{"compound": "Ga4P3N", "space_group": "P-43m", "system": "neutral Ga-on-P antisite, 32-atom cell, from the pure elements", "method": "PET-OMAD-S (machine-learned potential)", "ΔEf [eV]": 2.10}